First-principles data

Q: What does PBEsol give for a (1 0 0) slab of orthorhombic In2Te (Cmcm) (6.5 Å film)?
A: The calculated electronic band gap is 0.00 eV.

Q: What does r2SCAN give for the (10-10) surface of Ga6P5As (P31m) (5.8 Å film)?
A: The surface energy γ is 0.85 J/m2.

Task: estimate the HSEsol result for monoclinic In3Ga3P2Sb4 (Cm).
Answer: DOS near EF (about ±0.4 eV) 0.052 states/eV per atom

Q: What does SOGGA11 give for orthorhombic CaAgTl2Al (F222)?
A: The DOS near EF (about ±0.4 eV) is 0.346 states/eV per atom.

Q: What does PBEsol give for monoclinic ZnPb2Sn2Te5 (Cm) (remark: doubtful: a reported test of magnetic order or of stability may not show what is said of it)?
A: The average electron effective mass is 0.22 m_e.

Q: What does PET-MAD-S 1.6 (machine-learned potential) give for Y6AgAuZn4 (I4/mmm)?
A: The Hill shear modulus is 32.46 GPa, the Young's modulus (Voigt–Reuss–Hill average) is 84.06 GPa, the highest Γ-point phonon frequency of the simulation cell is 172.8 cm^-1, the Y3AgZn2–Y3AuZn2 mixing energy (P4/mmm endmembers as reference) is -3.782 meV atom⁻¹, the isotropic Poisson ratio (VRH) is 0.295 and the longitudinal sound velocity vl (polycrystalline) is 4.099 km s⁻¹.

Task: estimate the BLYP result for rhombohedral Ag2Hg6BiSbO12 (R-3) (remark: doubtful: it includes the strain energy of another functional's geometry).
Answer: ΔEf -0.40 eV per atom

Task: estimate the MVS result for L21 YAg2In.
Answer: DOS near EF (about ±0.4 eV) 0.342 states/eV per atom